Task: estimate the MACE-MPA-0 (machine-learned potential) result for CuGaSn2O6 (R3).
Answer: shear modulus (Hill average) 50.74 GPa, Young's modulus (Hill average) 136.8 GPa, elastic constant C11 266.3 GPa, elastic constant C12 143.1 GPa, elastic constant C13 91.69 GPa and elastic constant C33 197.7 GPa

Task: estimate the PBEsol result for LaGd2Al3Te6 (P1, triclinic).
Answer: shear modulus (Hill average) 37.34 GPa, Young's modulus (Hill average) 91.56 GPa, highest zone-centre vibration of the computed cell 294.6 cm⁻¹, largest spin moment on one atom 6.965 μB, energy of mixing from LaAlTe2 and GdAlTe2 in the Pm structure 3.735 meV/atom and Poisson's ratio (Hill average) 0.226

Q: What does PET-OMat-S (machine-learned potential) give for Mg2Ag2Ga2Se3S3 (P1, triclinic)?
A: The shear modulus (Hill average) is 17.49 GPa, the Young's modulus (Hill average) is 47.07 GPa, the highest zone-centre vibration of the computed cell is 365.9 cm⁻¹, the energy of mixing from MgAgGaSe3 and MgAgGaS3 in the Cm structure is 4.864 meV/atom, the Poisson's ratio (Hill average) is 0.346 and the longitudinal speed of sound in a polycrystal is 4.204 km/s.

Q: What does PET-OMat-S (machine-learned potential) give for V3Mo2 (R-3m, rhombohedral)?
A: The shear modulus (Hill average) is 46.12 GPa, the Young's modulus (Hill average) is 128.8 GPa, the elastic constant C11 is 264.9 GPa, the elastic constant C12 is 170.3 GPa, the elastic constant C13 is 185.6 GPa and the elastic constant C33 is 244.6 GPa.

Task: estimate the PBEsol result for Sr2AgAs (Fm-3m, cubic).
Answer: shear modulus (Hill average) 27.68 GPa, Young's modulus (Hill average) 68.22 GPa, elastic constant C11 89.56 GPa, elastic constant C12 18.87 GPa, elastic constant C44 23.49 GPa and Poisson's ratio (Hill average) 0.232

Q: What does PET-OMAD-S (machine-learned potential) give for Ga7P4Sb3 (R3m, rhombohedral)?
A: The shear modulus (Hill average) is 33.57 GPa, the Young's modulus (Hill average) is 85.62 GPa, the elastic constant C11 is 111.2 GPa, the elastic constant C12 is 40.00 GPa, the elastic constant C13 is 35.07 GPa and the elastic constant C33 is 129.3 GPa.

Q: What does LDA give for Ca2MoSeO8 (I-4, tetragonal)?
A: The shear modulus (Hill average) is 45.84 GPa, the Young's modulus (Hill average) is 119.2 GPa, the highest zone-centre vibration of the computed cell is 881.8 cm⁻¹, the energy of mixing from CaMoO4 and CaSeO4 in the I41/a structure is -4.434 meV/atom, the Poisson's ratio (Hill average) is 0.301 and the longitudinal speed of sound in a polycrystal is 6.024 km/s.

Q: What does PET-OMat-S (machine-learned potential) give for Sb2Te2Se (P21/m, monoclinic)?
A: The shear modulus (Hill average) is 12.00 GPa, the Young's modulus (Hill average) is 31.01 GPa, the Poisson's ratio (Hill average) is 0.291, the longitudinal speed of sound in a polycrystal is 2.630 km/s, the transverse speed of sound in a polycrystal is 1.427 km/s and the elastic Debye temperature is 148.5 K.

Q: What does PET-OMat-S (machine-learned potential) give for TlMgAlCl6 (P312, trigonal)?
A: The shear modulus (Hill average) is 8.79 GPa, the Young's modulus (Hill average) is 23.00 GPa, the elastic constant C11 is 43.78 GPa, the elastic constant C12 is 18.30 GPa, the elastic constant C13 is 12.37 GPa and the elastic constant C33 is 21.22 GPa.

Task: estimate the PET-MAD-S 1.6+D3(BJ) (machine-learned potential) result for Ag2CdGeSe2S2 (C2, monoclinic).
Answer: shear modulus (Hill average) 12.80 GPa, Young's modulus (Hill average) 35.49 GPa, highest zone-centre vibration of the computed cell 359.3 cm⁻¹, energy of mixing from Ag2CdGeS4 and Ag2CdGeSe4 in the I-42m structure -0.459 meV/atom, Poisson's ratio (Hill average) 0.387 and longitudinal speed of sound in a polycrystal 3.591 km/s

Q: What does SevenNet-0 (machine-learned potential) give for ZrTi3B2S2 (P3m1)?
A: The shear modulus (Hill average) is 69.29 GPa, the Young's modulus (Hill average) is 182.1 GPa, the elastic constant C11 is 230.3 GPa, the elastic constant C12 is 132.3 GPa, the elastic constant C13 is 121.8 GPa and the elastic constant C33 is 257.6 GPa.

Task: estimate the PET-MAD-S 1.6 (machine-learned potential) result for AlGaPSb (Pmc21, orthorhombic).
Answer: shear modulus (Hill average) 37.51 GPa, Young's modulus (Hill average) 93.83 GPa, highest zone-centre vibration of the computed cell 423.2 cm⁻¹, energy of mixing from Al2PSb and Ga2PSb in the Pmc21 structure 6.279 meV/atom, Poisson's ratio (Hill average) 0.251 and Vickers hardness (empirical estimate) 5.663 GPa